Relaxed structures from a DFT study of the reaction Ge-O-H* + AlMe3 → Ge-O-AlMe2* + CH4 (next cycle's ligand exchange; following O-H* + GeCl4 → O-GeCl3* + HCl and then O-GeCl3* + H2O → O-GeCl2(OH)* + HCl and then O-GeCl2(OH)* + H2O → O-GeCl(OH)2* + HCl and then O-GeCl(OH)2* + H2O → O-Ge(OH)3* + HCl; the grafted Ge is bonded to one O of the surface) on α-cristobalite SiO2(101) with 4.9 single silanols per nm²

They can include metastable forms, forms that only their symmetry keeps from distorting, and reference structures, such as a clean host or a free molecule. Many lattices were held, and may come from another functional. Learned potentials proposed many of the starting structures, and made any amorphous part.

A slab (2 Cl, 1 Ge, 16 H, 65 O and 32 Si atoms), relaxed in r2SCAN+rVV10 with the first 40 atoms held:
116
Lattice="12.8567 0 0 -2.0524 12.6918 0 0 0 22.5" pbc="T T F"
H 7.08 2.814 6
H 3.353 5.987 6
H -0.375 9.16 6
H 8.755 12.333 6
H 1.73 0.184 6.474
H 10.859 3.357 6.474
H 7.132 6.53 6.474
H 3.405 9.703 6.474
O 5.86 1.102 7.332
O 2.133 4.275 7.332
O 11.262 7.448 7.332
O 7.535 10.621 7.332
Si 6.589 2.542 7.355
Si 2.862 5.715 7.355
Si -0.866 8.888 7.355
Si 8.264 12.061 7.355
Si 2.254 0.294 7.843
O 9.266 0.518 7.774
Si 11.383 3.467 7.843
O 5.539 3.691 7.774
Si 7.656 6.64 7.843
O 1.812 6.864 7.774
Si 3.929 9.813 7.843
O 10.942 10.037 7.774
O 0 2.816 7.898
O 9.129 5.989 7.898
O 5.402 9.162 7.898
O 1.675 12.335 7.898
Si 5.232 0.017 8.345
O 2.383 1.84 8.29
Si 1.505 3.19 8.345
O 11.512 5.013 8.29
Si 10.634 6.363 8.345
O 7.785 8.186 8.29
Si 6.907 9.536 8.345
O 4.058 11.358 8.29
O 7.806 2.577 8.414
O 4.078 5.75 8.414
O 0.351 8.923 8.414
O 9.48 12.096 8.414
Si 9.11 1.722 8.848
Si 1.648 8.066 8.847
O 10.41 2.679 8.862
Si 5.379 4.893 8.853
O 6.679 5.851 8.866
O 2.955 9.017 8.871
Si 10.776 11.238 8.851
O -0.771 12.186 8.868
O 1.547 3.837 9.82
O 10.688 7.019 9.814
O 6.898 10.16 9.837
O 5.259 0.612 9.85
O 8.949 1.147 10.344
O 1.42 7.481 10.336
O 10.534 10.665 10.342
O 5.196 4.315 10.352
O 0.195 2.072 11.207
O 9.221 5.333 11.176
Si 10.017 6.741 11.247
Si 4.65 0.361 11.324
Si 0.906 3.526 11.261
O 5.492 8.519 11.329
Si 6.289 9.936 11.316
O 1.807 11.632 11.317
O -0.17 4.678 11.618
O 8.998 7.936 11.597
O 3.62 1.561 11.67
O 5.296 11.143 11.709
Si 9.466 1.383 11.862
Si 5.705 4.506 11.879
Si 1.925 7.611 11.863
Si 11.073 10.811 11.86
O 3.408 7 12.023
O -0.311 10.154 11.96
O 10.933 0.748 12.092
O 7.184 3.902 12.094
O 9.604 2.953 12.222
Si 8.727 4.302 12.331
O 5.811 6.073 12.273
O 2.046 9.163 12.325
Si 1.202 10.545 12.345
O -1.625 12.36 12.293
Si 12.486 1.072 12.36
O 2.075 3.581 12.377
O 11.178 6.719 12.374
Si 4.925 7.416 12.366
O 7.487 9.931 12.399
O 5.802 0.382 12.453
Si -0.386 5.822 12.745
O 8.409 0.656 12.821
Si 3.391 2.727 12.772
O 4.673 3.711 12.839
O 0.912 6.789 12.815
Si 8.782 9.039 12.767
O 10.071 10.017 12.849
Si 5.129 12.301 12.85
O -0.148 1.792 13.807
O 8.935 5.018 13.783
O 1.319 11.174 13.845
O 4.944 8.021 13.889
H 0.75 1.739 14.168
O 3.009 2.094 14.223
H 9.828 4.952 14.153
O -0.748 5.127 14.172
O 8.45 8.296 14.172
H -0.413 4.234 14.321
H 8.707 7.369 14.251
H 5.811 8.212 14.273
O 5.106 11.746 14.35
H 3.585 1.425 14.609
H 4.491 11.061 14.671
H 3.671 9.063 14.775
O 3.429 9.849 15.308
Ge 1.75 10.342 15.327
Cl 0.449 8.708 15.649
Cl 1.601 11.81 16.832

A slab (2 Cl, 1 Ge, 16 H, 65 O and 32 Si atoms), relaxed in r2SCAN+rVV10 with the first 40 atoms held:
116
Lattice="12.8567 0 0 -2.0524 12.6918 0 0 0 22.5" pbc="T T F"
H 7.08 2.814 6
H 3.353 5.987 6
H -0.375 9.16 6
H 8.755 12.333 6
H 1.73 0.184 6.474
H 10.859 3.357 6.474
H 7.132 6.53 6.474
H 3.405 9.703 6.474
O 5.86 1.102 7.332
O 2.133 4.275 7.332
O 11.262 7.448 7.332
O 7.535 10.621 7.332
Si 6.589 2.542 7.355
Si 2.862 5.715 7.355
Si -0.866 8.888 7.355
Si 8.264 12.061 7.355
Si 2.254 0.294 7.843
O 9.266 0.518 7.774
Si 11.383 3.467 7.843
O 5.539 3.691 7.774
Si 7.656 6.64 7.843
O 1.812 6.864 7.774
Si 3.929 9.813 7.843
O 10.942 10.037 7.774
O 0 2.816 7.898
O 9.129 5.989 7.898
O 5.402 9.162 7.898
O 1.675 12.335 7.898
Si 5.232 0.017 8.345
O 2.383 1.84 8.29
Si 1.505 3.19 8.345
O 11.512 5.013 8.29
Si 10.634 6.363 8.345
O 7.785 8.186 8.29
Si 6.907 9.536 8.345
O 4.058 11.358 8.29
O 7.806 2.577 8.414
O 4.078 5.75 8.414
O 0.351 8.923 8.414
O 9.48 12.096 8.414
Si 9.11 1.722 8.845
Si 1.648 8.064 8.848
Si 10.777 11.239 8.846
O 10.409 2.678 8.864
Si 5.377 4.891 8.854
O 6.679 5.848 8.865
O 2.953 9.019 8.869
O -0.771 12.188 8.867
O 5.273 0.634 9.843
O 1.555 3.849 9.814
O 10.657 7.015 9.821
O 6.908 10.145 9.844
O 8.956 1.128 10.338
O 5.187 4.301 10.347
O 1.422 7.472 10.333
O 10.543 10.664 10.334
O 0.191 2.11 11.202
O 9.227 5.358 11.249
Si 4.65 0.364 11.305
Si 0.918 3.555 11.261
Si 10.023 6.767 11.282
Si 6.319 9.898 11.327
O 1.836 11.626 11.268
O 5.514 8.498 11.357
O -0.141 4.713 11.628
O 3.622 1.547 11.681
O 9.02 7.972 11.658
O 5.315 11.119 11.7
Si 9.506 1.381 11.84
Si -1.741 10.836 11.836
Si 5.718 4.487 11.869
Si 1.959 7.61 11.851
O -0.278 10.159 11.924
O 7.191 3.851 12.047
O 3.434 6.982 11.988
O 10.965 0.736 12.08
O 9.623 2.946 12.19
O -1.561 12.392 12.236
Si 12.518 1.082 12.343
Si 8.718 4.279 12.35
O 5.837 6.046 12.263
O 2.088 9.17 12.28
Si 1.237 10.542 12.305
O 5.817 0.372 12.434
O 2.094 3.586 12.371
O 11.213 6.752 12.376
Si 4.947 7.387 12.403
O 7.51 9.944 12.416
O 8.457 0.631 12.819
Si 3.399 2.725 12.777
O 4.695 3.687 12.839
Si -0.356 5.857 12.759
O 0.944 6.82 12.828
Si 8.838 9.1 12.813
Si 5.152 12.313 12.771
O 10.113 10.092 12.852
O -0.127 1.768 13.806
O 8.833 4.888 13.846
O 1.352 11.205 13.79
O 5.099 7.906 13.923
H 0.776 1.737 14.158
O 3 2.096 14.225
H 9.718 5.071 14.189
O -0.708 5.168 14.188
H -0.387 4.271 14.338
O 8.708 8.473 14.295
O 5.02 11.723 14.302
H 4.404 8.437 14.351
H 7.953 7.903 14.476
H 3.556 1.416 14.62
H 5.813 11.82 14.839
H 4.044 10.487 14.907
O 3.426 9.767 15.189
Ge 1.811 10.429 15.294
Cl 0.487 8.864 15.763
Cl 1.726 12.015 16.706

A slab (2 Cl, 1 Ge, 16 H, 65 O and 32 Si atoms), relaxed in r2SCAN+rVV10 with the first 40 atoms held:
116
Lattice="12.8567 0 0 -2.0524 12.6918 0 0 0 22.5" pbc="T T F"
H 7.08 2.814 6
H 3.353 5.987 6
H -0.375 9.16 6
H 8.755 12.333 6
H 1.73 0.184 6.474
H 10.859 3.357 6.474
H 7.132 6.53 6.474
H 3.405 9.703 6.474
O 5.86 1.102 7.332
O 2.133 4.275 7.332
O 11.262 7.448 7.332
O 7.535 10.621 7.332
Si 6.589 2.542 7.355
Si 2.862 5.715 7.355
Si -0.866 8.888 7.355
Si 8.264 12.061 7.355
Si 2.254 0.294 7.843
O 9.266 0.518 7.774
Si 11.383 3.467 7.843
O 5.539 3.691 7.774
Si 7.656 6.64 7.843
O 1.812 6.864 7.774
Si 3.929 9.813 7.843
O 10.942 10.037 7.774
O 0 2.816 7.898
O 9.129 5.989 7.898
O 5.402 9.162 7.898
O 1.675 12.335 7.898
Si 5.232 0.017 8.345
O 2.383 1.84 8.29
Si 1.505 3.19 8.345
O 11.512 5.013 8.29
Si 10.634 6.363 8.345
O 7.785 8.186 8.29
Si 6.907 9.536 8.345
O 4.058 11.358 8.29
O 7.806 2.577 8.414
O 4.078 5.75 8.414
O 0.351 8.923 8.414
O 9.48 12.096 8.414
Si 10.772 11.237 8.846
Si 9.108 1.72 8.851
O 10.409 2.676 8.865
Si 5.38 4.893 8.853
O 6.681 5.85 8.865
Si 1.652 8.066 8.857
O 2.954 9.022 8.867
O -0.773 12.183 8.87
O 5.25 0.639 9.837
O 1.54 3.814 9.833
O 10.678 7.011 9.819
O 6.928 10.183 9.823
O 8.934 1.141 10.35
O 10.487 10.651 10.322
O 5.198 4.322 10.354
O 1.473 7.502 10.363
O 9.26 5.294 11.201
O 5.517 8.48 11.227
Si 4.615 0.385 11.298
O 0.152 2.098 11.256
Si 0.903 3.533 11.287
Si 10.02 6.723 11.258
Si 6.293 9.9 11.273
O 1.788 11.653 11.272
O -0.135 4.723 11.636
O 8.976 7.9 11.611
O 3.605 1.584 11.67
O 5.262 11.082 11.661
Si 11.052 10.794 11.828
Si 9.448 1.34 11.874
Si 5.703 4.517 11.883
Si 1.952 7.681 11.902
O -0.333 10.133 11.87
O 10.915 0.712 12.101
O 7.182 3.907 12.099
O 3.435 7.092 12.129
O 9.564 2.9 12.272
O 5.813 6.079 12.282
O 2.039 9.241 12.331
Si 1.15 10.586 12.311
O -1.636 12.343 12.253
O 5.8 0.399 12.404
Si 12.468 1.048 12.376
O 2.064 3.567 12.412
Si 8.728 4.278 12.354
O 11.183 6.741 12.381
Si 4.983 7.459 12.378
O 7.469 9.921 12.383
O 8.397 0.56 12.823
Si 3.395 2.731 12.805
O 4.674 3.723 12.839
Si -0.362 5.872 12.757
O 0.918 6.858 12.836
Si 8.766 9.03 12.754
O 10.06 9.999 12.831
Si 5.083 12.252 12.762
O 8.942 4.99 13.806
O 5.199 8.171 13.83
O 1.088 11.302 13.754
O -0.173 1.699 13.852
H 0.712 1.612 14.233
H 9.84 4.932 14.165
O -0.735 5.192 14.19
H 6.104 8.143 14.175
O 8.398 8.319 14.171
O 3.082 2.094 14.258
H 8.741 7.43 14.321
O 4.841 11.621 14.25
H -0.286 4.373 14.428
H 4.908 10.663 14.357
H 3.756 1.555 14.71
H 3.527 12.572 15.216
Ge 1.604 11.418 15.405
O 4.696 0.13 15.559
Cl 2.59 9.63 15.968
Cl -0.11 11.79 16.569

A slab (1 Cl, 1 Ge, 17 H, 66 O and 32 Si atoms), relaxed in r2SCAN+rVV10 with the first 40 atoms held:
117
Lattice="12.8567 0 0 -2.0524 12.6918 0 0 0 22.5" pbc="T T F"
H 7.08 2.814 6
H 3.353 5.987 6
H -0.375 9.16 6
H 8.755 12.333 6
H 1.73 0.184 6.474
H 10.859 3.357 6.474
H 7.132 6.53 6.474
H 3.405 9.703 6.474
O 5.86 1.102 7.332
O 2.133 4.275 7.332
O 11.262 7.448 7.332
O 7.535 10.621 7.332
Si 6.589 2.542 7.355
Si 2.862 5.715 7.355
Si -0.866 8.888 7.355
Si 8.264 12.061 7.355
Si 2.254 0.294 7.843
O 9.266 0.518 7.774
Si 11.383 3.467 7.843
O 5.539 3.691 7.774
Si 7.656 6.64 7.843
O 1.812 6.864 7.774
Si 3.929 9.813 7.843
O 10.942 10.037 7.774
O 0 2.816 7.898
O 9.129 5.989 7.898
O 5.402 9.162 7.898
O 1.675 12.335 7.898
Si 5.232 0.017 8.345
O 2.383 1.84 8.29
Si 1.505 3.19 8.345
O 11.512 5.013 8.29
Si 10.634 6.363 8.345
O 7.785 8.186 8.29
Si 6.907 9.536 8.345
O 4.058 11.358 8.29
O 7.806 2.577 8.414
O 4.078 5.75 8.414
O 0.351 8.923 8.414
O 9.48 12.096 8.414
Si 9.111 1.722 8.847
Si 10.773 11.237 8.847
O 10.41 2.679 8.863
Si 5.379 4.892 8.855
O 6.68 5.85 8.865
Si 1.647 8.066 8.85
O 2.955 9.017 8.871
O -0.771 12.183 8.87
O 5.256 0.612 9.849
O 1.562 3.832 9.822
O 10.694 7.02 9.813
O 6.9 10.16 9.84
O 8.957 1.143 10.343
O 1.418 7.498 10.347
O 10.497 10.657 10.327
O 5.202 4.316 10.356
O 0.232 2.056 11.21
O 9.252 5.311 11.169
Si 10.038 6.723 11.249
Si 4.664 0.348 11.327
Si 0.942 3.51 11.273
O 5.541 8.484 11.33
Si 6.323 9.905 11.325
O 1.866 11.598 11.341
O -0.133 4.661 11.635
O 9.009 7.905 11.617
O 3.626 1.528 11.696
O -0.295 10.117 11.832
Si 11.089 10.783 11.825
O 5.318 11.094 11.757
Si 9.504 1.373 11.851
Si 5.719 4.489 11.883
Si 1.939 7.615 11.871
O 3.424 7.003 11.995
O 10.968 0.734 12.068
O 7.206 3.891 12.077
O 9.629 2.938 12.225
Si 8.748 4.286 12.324
O 5.814 6.05 12.303
Si 1.179 10.523 12.335
O -1.594 12.327 12.267
O 5.849 0.392 12.427
Si 12.524 1.042 12.351
O 2.108 3.555 12.39
O 11.205 6.702 12.37
Si 4.938 7.403 12.376
O 2.053 9.158 12.37
O 7.53 9.922 12.398
O 8.457 0.634 12.82
Si 3.417 2.696 12.808
O 4.708 3.673 12.842
Si -0.359 5.811 12.752
O 0.934 6.785 12.83
Si 8.817 9.022 12.775
O 10.117 9.986 12.841
Si 5.164 12.304 12.829
O -0.116 1.739 13.808
O 8.953 5 13.778
O 1.074 11.149 13.822
O 4.921 8.033 13.881
H 9.846 4.935 14.148
H 0.778 1.683 14.176
O -0.733 5.124 14.18
O 8.491 8.302 14.193
O 3.06 2.077 14.259
H 8.744 7.375 14.282
H 5.77 8.165 14.32
H -0.37 4.247 14.354
O 5.062 11.817 14.368
H 4.613 10.984 14.616
H 3.678 1.47 14.707
H 3.207 9.241 14.788
H 5.608 0.067 15.245
O 3.305 10.047 15.317
Ge 1.946 11.174 15.329
O 4.675 0.088 15.54
Cl 0.576 10.792 16.873

A slab (1 Cl, 1 Ge, 17 H, 66 O and 32 Si atoms), relaxed in r2SCAN+rVV10 with the first 40 atoms held:
117
Lattice="12.8567 0 0 -2.0524 12.6918 0 0 0 22.5" pbc="T T F"
H 7.08 2.814 6
H 3.353 5.987 6
H -0.375 9.16 6
H 8.755 12.333 6
H 1.73 0.184 6.474
H 10.859 3.357 6.474
H 7.132 6.53 6.474
H 3.405 9.703 6.474
O 5.86 1.102 7.332
O 2.133 4.275 7.332
O 11.262 7.448 7.332
O 7.535 10.621 7.332
Si 6.589 2.542 7.355
Si 2.862 5.715 7.355
Si -0.866 8.888 7.355
Si 8.264 12.061 7.355
Si 2.254 0.294 7.843
O 9.266 0.518 7.774
Si 11.383 3.467 7.843
O 5.539 3.691 7.774
Si 7.656 6.64 7.843
O 1.812 6.864 7.774
Si 3.929 9.813 7.843
O 10.942 10.037 7.774
O 0 2.816 7.898
O 9.129 5.989 7.898
O 5.402 9.162 7.898
O 1.675 12.335 7.898
Si 5.232 0.017 8.345
O 2.383 1.84 8.29
Si 1.505 3.19 8.345
O 11.512 5.013 8.29
Si 10.634 6.363 8.345
O 7.785 8.186 8.29
Si 6.907 9.536 8.345
O 4.058 11.358 8.29
O 7.806 2.577 8.414
O 4.078 5.75 8.414
O 0.351 8.923 8.414
O 9.48 12.096 8.414
Si 9.11 1.722 8.847
Si 10.774 11.237 8.847
O 10.409 2.678 8.865
Si 5.379 4.893 8.856
O 6.68 5.85 8.865
Si 1.648 8.065 8.853
O 2.955 9.018 8.868
O -0.772 12.185 8.869
O 5.252 0.63 9.842
O 1.549 3.828 9.825
O 10.676 7.019 9.816
O 6.921 10.162 9.835
O 8.951 1.141 10.346
O 1.435 7.494 10.35
O 10.501 10.653 10.326
O 5.204 4.321 10.358
O 0.189 2.089 11.232
O 9.239 5.316 11.189
Si 4.616 0.368 11.302
Si 0.92 3.534 11.278
Si 10.017 6.734 11.253
O 5.514 8.494 11.295
Si 6.301 9.908 11.301
O 1.808 11.627 11.282
O -0.139 4.704 11.631
O 8.983 7.918 11.615
O 3.602 1.564 11.674
O 5.297 11.118 11.677
Si 11.076 10.794 11.829
Si 9.487 1.365 11.857
Si 5.705 4.507 11.89
Si 1.939 7.649 11.881
O -0.314 10.123 11.875
O 3.419 7.034 12.045
O 10.949 0.732 12.095
O 7.188 3.904 12.103
O 9.593 2.927 12.239
Si 8.733 4.29 12.344
O 5.807 6.07 12.298
O 2.058 9.203 12.327
Si 1.173 10.558 12.326
O -1.608 12.343 12.251
O 5.8 0.393 12.413
Si 12.508 1.054 12.365
O 2.083 3.574 12.399
O 11.182 6.731 12.374
Si 4.942 7.43 12.383
O 7.481 9.933 12.408
O 8.438 0.596 12.818
Si 3.396 2.715 12.807
O 4.685 3.696 12.842
Si -0.369 5.853 12.752
O 0.915 6.834 12.831
Si 8.784 9.039 12.767
O 10.075 10.013 12.834
Si 5.113 12.303 12.759
O -0.128 1.721 13.833
O 8.956 4.992 13.799
O 1.14 11.239 13.78
O 5.014 8.095 13.871
H 9.859 4.941 14.149
H 0.768 1.662 14.198
O -0.751 5.166 14.178
O 8.443 8.333 14.19
O 3.049 2.079 14.25
H 8.769 7.435 14.329
H 5.883 8.113 14.29
O 4.86 11.724 14.27
H -0.322 4.333 14.402
H 3.671 1.473 14.702
H 5.62 11.391 14.757
H 3.379 9.599 14.934
H 5.559 0.041 15.229
Ge 1.823 11.244 15.39
O 4.645 0.134 15.554
O 2.844 9.864 15.697
Cl 0.235 11.223 16.768

A slab (1 Cl, 1 Ge, 17 H, 66 O and 32 Si atoms), relaxed in r2SCAN+rVV10 with the first 40 atoms held:
117
Lattice="12.8567 0 0 -2.0524 12.6918 0 0 0 22.5" pbc="T T F"
H 7.08 2.814 6
H 3.353 5.987 6
H -0.375 9.16 6
H 8.755 12.333 6
H 1.73 0.184 6.474
H 10.859 3.357 6.474
H 7.132 6.53 6.474
H 3.405 9.703 6.474
O 5.86 1.102 7.332
O 2.133 4.275 7.332
O 11.262 7.448 7.332
O 7.535 10.621 7.332
Si 6.589 2.542 7.355
Si 2.862 5.715 7.355
Si -0.866 8.888 7.355
Si 8.264 12.061 7.355
Si 2.254 0.294 7.843
O 9.266 0.518 7.774
Si 11.383 3.467 7.843
O 5.539 3.691 7.774
Si 7.656 6.64 7.843
O 1.812 6.864 7.774
Si 3.929 9.813 7.843
O 10.942 10.037 7.774
O 0 2.816 7.898
O 9.129 5.989 7.898
O 5.402 9.162 7.898
O 1.675 12.335 7.898
Si 5.232 0.017 8.345
O 2.383 1.84 8.29
Si 1.505 3.19 8.345
O 11.512 5.013 8.29
Si 10.634 6.363 8.345
O 7.785 8.186 8.29
Si 6.907 9.536 8.345
O 4.058 11.358 8.29
O 7.806 2.577 8.414
O 4.078 5.75 8.414
O 0.351 8.923 8.414
O 9.48 12.096 8.414
Si 5.381 4.895 8.85
Si 10.774 11.237 8.847
Si 9.107 1.719 8.853
O 10.409 2.675 8.866
O 6.681 5.852 8.863
Si 1.651 8.064 8.852
O 2.952 9.024 8.866
O -0.772 12.186 8.87
O 5.23 0.635 9.839
O 1.529 3.809 9.834
O 10.685 7.02 9.815
O 6.925 10.198 9.819
O 1.472 7.466 10.343
O 10.514 10.651 10.328
O 8.928 1.146 10.355
O 5.218 4.324 10.351
O 9.288 5.302 11.203
O 5.486 8.529 11.219
Si 4.613 0.444 11.317
O 0.16 2.131 11.327
Si 0.91 3.565 11.302
Si 10.033 6.738 11.256
Si 6.286 9.934 11.272
O 1.764 11.726 11.375
O -0.132 4.76 11.63
O 8.98 7.913 11.599
O 3.629 1.669 11.672
O 5.272 11.127 11.672
Si 11.07 10.8 11.838
Si 9.461 1.342 11.875
Si 5.739 4.559 11.868
Si 1.971 7.675 11.87
O -0.316 10.142 11.919
O 10.928 0.707 12.075
O 7.207 3.931 12.099
O 3.449 7.07 12.103
O 5.867 6.129 12.227
O 2.085 9.246 12.228
O 9.584 2.903 12.269
Si 1.179 10.574 12.35
O -1.619 12.349 12.266
O 5.824 0.48 12.393
Si 12.473 1.047 12.41
O 2.086 3.65 12.405
Si 8.756 4.285 12.355
O 11.192 6.775 12.384
Si 4.987 7.477 12.353
O 7.465 9.928 12.381
Si 8.767 9.039 12.744
O 8.419 0.57 12.845
Si 3.419 2.822 12.805
O 4.698 3.812 12.844
Si -0.349 5.907 12.754
O 0.932 6.892 12.833
O 10.059 10.013 12.832
Si 5.076 12.298 12.771
O 8.977 4.997 13.808
O 5.188 8.166 13.818
O -0.194 1.643 13.907
O 1.217 11.079 13.87
H 9.879 4.943 14.16
O -0.718 5.228 14.189
H 6.088 8.121 14.174
O 8.413 8.32 14.163
O 4.756 11.666 14.247
O 3.135 2.208 14.265
H 8.742 7.421 14.29
H 0.547 1.291 14.426
H 4.937 10.727 14.374
H -0.219 4.449 14.458
H 3.833 1.722 14.74
H 3.299 12.529 15.186
Ge 1.15 11.806 15.43
O 1.701 0.003 15.631
O 4.54 0.236 15.564
H -0.937 12.232 16.243
Cl 1.242 10.269 16.889

A slab (1 Cl, 1 Ge, 17 H, 66 O and 32 Si atoms), relaxed in r2SCAN+rVV10 with the first 40 atoms held:
117
Lattice="12.8567 0 0 -2.0524 12.6918 0 0 0 22.5" pbc="T T F"
H 7.08 2.814 6
H 3.353 5.987 6
H -0.375 9.16 6
H 8.755 12.333 6
H 1.73 0.184 6.474
H 10.859 3.357 6.474
H 7.132 6.53 6.474
H 3.405 9.703 6.474
O 5.86 1.102 7.332
O 2.133 4.275 7.332
O 11.262 7.448 7.332
O 7.535 10.621 7.332
Si 6.589 2.542 7.355
Si 2.862 5.715 7.355
Si -0.866 8.888 7.355
Si 8.264 12.061 7.355
Si 2.254 0.294 7.843
O 9.266 0.518 7.774
Si 11.383 3.467 7.843
O 5.539 3.691 7.774
Si 7.656 6.64 7.843
O 1.812 6.864 7.774
Si 3.929 9.813 7.843
O 10.942 10.037 7.774
O 0 2.816 7.898
O 9.129 5.989 7.898
O 5.402 9.162 7.898
O 1.675 12.335 7.898
Si 5.232 0.017 8.345
O 2.383 1.84 8.29
Si 1.505 3.19 8.345
O 11.512 5.013 8.29
Si 10.634 6.363 8.345
O 7.785 8.186 8.29
Si 6.907 9.536 8.345
O 4.058 11.358 8.29
O 7.806 2.577 8.414
O 4.078 5.75 8.414
O 0.351 8.923 8.414
O 9.48 12.096 8.414
Si 9.111 1.722 8.846
Si 10.773 11.237 8.847
O 10.41 2.68 8.864
Si 5.379 4.892 8.855
O 6.68 5.851 8.866
Si 1.647 8.067 8.85
O 2.956 9.017 8.871
O -0.771 12.183 8.87
O 5.259 0.614 9.848
O 1.559 3.831 9.824
O 10.691 7.02 9.814
O 6.901 10.163 9.838
O 8.959 1.138 10.341
O 1.419 7.5 10.347
O 10.498 10.652 10.325
O 5.203 4.316 10.355
O 0.228 2.058 11.214
O 9.255 5.31 11.173
Si 4.665 0.347 11.325
Si 0.941 3.511 11.276
Si 10.039 6.723 11.253
O 5.55 8.481 11.328
Si 6.326 9.905 11.324
O 1.868 11.596 11.332
O -0.13 4.663 11.643
O 9.01 7.903 11.626
O 3.626 1.525 11.695
Si 9.506 1.367 11.849
O -0.291 10.113 11.828
Si 11.093 10.781 11.821
O 5.315 11.089 11.757
Si 5.722 4.487 11.882
Si 1.944 7.617 11.87
O 3.429 7.005 11.989
O 10.969 0.726 12.07
O 7.208 3.888 12.075
O 9.631 2.933 12.219
Si 8.751 4.281 12.325
O 5.816 6.047 12.304
Si 1.182 10.523 12.329
O -1.588 12.326 12.257
O 5.848 0.388 12.427
Si 12.525 1.038 12.352
O 2.11 3.554 12.39
O 11.208 6.706 12.37
Si 4.944 7.402 12.374
O 2.059 9.16 12.369
O 7.535 9.931 12.394
O 8.458 0.629 12.818
Si 3.419 2.694 12.806
O 4.711 3.669 12.84
Si -0.355 5.817 12.757
O 0.94 6.789 12.831
Si 8.818 9.028 12.778
O 10.123 9.986 12.841
Si 5.164 12.3 12.828
O -0.113 1.722 13.814
O 8.955 4.986 13.782
O 1.077 11.157 13.813
O 4.923 8.034 13.878
H 9.849 4.923 14.15
H 0.783 1.667 14.178
O -0.732 5.143 14.19
O 8.481 8.324 14.2
O 3.065 2.076 14.259
H 8.758 7.406 14.314
H 5.771 8.163 14.321
H -0.339 4.287 14.394
O 5.064 11.813 14.368
H 4.61 10.983 14.617
H 3.688 1.472 14.707
H 3.198 9.252 14.777
H 5.616 0.069 15.238
O 3.296 10.05 15.317
Ge 1.945 11.186 15.323
O 4.684 0.095 15.534
Cl 0.567 10.823 16.865

A slab (1 Ge, 18 H, 67 O and 32 Si atoms), relaxed in r2SCAN+rVV10 with the first 40 atoms held:
118
Lattice="12.8567 0 0 -2.0524 12.6918 0 0 0 25" pbc="T T F"
H 7.08 2.814 6
H 3.353 5.987 6
H -0.375 9.16 6
H 8.755 12.333 6
H 1.73 0.184 6.474
H 10.859 3.357 6.474
H 7.132 6.53 6.474
H 3.405 9.703 6.474
O 5.86 1.102 7.332
O 2.133 4.275 7.332
O 11.262 7.448 7.332
O 7.535 10.621 7.332
Si 6.589 2.542 7.355
Si 2.862 5.715 7.355
Si -0.866 8.888 7.355
Si 8.264 12.061 7.355
Si 2.254 0.294 7.843
O 9.266 0.518 7.774
Si 11.383 3.467 7.843
O 5.539 3.691 7.774
Si 7.656 6.64 7.843
O 1.812 6.864 7.774
Si 3.929 9.813 7.843
O 10.942 10.037 7.774
O 0 2.816 7.898
O 9.129 5.989 7.898
O 5.402 9.162 7.898
O 1.675 12.335 7.898
Si 5.232 0.017 8.345
O 2.383 1.84 8.29
Si 1.505 3.19 8.345
O 11.512 5.013 8.29
Si 10.634 6.363 8.345
O 7.785 8.186 8.29
Si 6.907 9.536 8.345
O 4.058 11.358 8.29
O 7.806 2.577 8.414
O 4.078 5.75 8.414
O 0.351 8.923 8.414
O 9.48 12.096 8.414
Si 5.384 4.897 8.845
Si 10.774 11.237 8.849
Si 9.105 1.719 8.852
O 10.41 2.671 8.867
O 6.682 5.855 8.863
Si 1.651 8.064 8.853
O 2.951 9.024 8.866
O -0.773 12.188 8.87
O 1.541 3.795 9.844
O 10.688 7.027 9.812
O 6.938 10.208 9.812
O 5.211 0.611 9.851
O 8.892 1.15 10.348
O 5.234 4.324 10.346
O 1.478 7.457 10.341
O 10.524 10.648 10.33
O 9.322 5.294 11.205
O 5.472 8.552 11.193
Si 4.631 0.449 11.349
Si 0.923 3.567 11.316
Si 10.046 6.741 11.256
Si 6.288 9.946 11.259
O 0.163 2.141 11.355
O 1.758 11.757 11.489
O -0.109 4.769 11.637
O 8.98 7.901 11.606
O 5.281 11.146 11.649
O 3.667 1.696 11.702
Si 5.774 4.592 11.85
Si 11.075 10.792 11.843
Si 9.461 1.33 11.855
Si 1.986 7.677 11.865
O -0.309 10.142 11.932
O 10.925 0.673 11.981
O 7.231 3.946 12.095
O 3.464 7.065 12.093
O 5.906 6.164 12.188
O 2.103 9.249 12.205
O 9.602 2.888 12.26
Si 4.999 7.494 12.332
O -1.624 12.343 12.274
O 5.863 0.502 12.4
Si 12.448 1.031 12.391
O 2.094 3.643 12.435
Si 8.786 4.277 12.354
O 11.212 6.789 12.375
O 7.462 9.924 12.372
Si 1.178 10.556 12.412
Si 8.762 9.036 12.742
Si 3.464 2.87 12.805
O 4.719 3.881 12.835
Si -0.334 5.921 12.756
O 0.952 6.898 12.837
O 10.056 10.005 12.827
Si 5.1 12.295 12.771
O 8.448 0.561 12.855
O 9.008 4.98 13.809
O 5.205 8.182 13.796
O 12.58 1.627 13.894
O 1.198 10.924 13.97
H 6.108 8.146 14.147
H 9.913 4.941 14.155
O -0.717 5.241 14.187
O 8.39 8.326 14.16
O 4.792 11.63 14.233
O 3.286 2.285 14.31
H 8.745 7.442 14.315
H 4.909 10.675 14.316
H 0.151 1.04 14.539
H -0.225 4.459 14.46
H 4.031 1.773 14.692
H 2.137 1.189 15.021
H 3.329 12.445 15.131
O 1.787 0.345 15.39
Ge 1.085 11.914 15.391
O 4.592 0.226 15.464
O 0.917 10.757 16.684
H 0.667 11.184 17.511
